{"formula": "La2NiPt", "sg": "P21/m", "xc": "DFT-r2SCAN", "ΔH_f [eV atom⁻¹]": -0.76}
{"formula": "CdSb2O4", "sg": "C2/m", "xc": "DFT-HSE06", "calculated minimum direct band gap [eV]": 3.49, "bandgap calculated with spin–orbit coupling (SOC) [eV]": 3.35, "calculated smallest same-k valence-to-conduction gap with SOC [eV]": 3.48}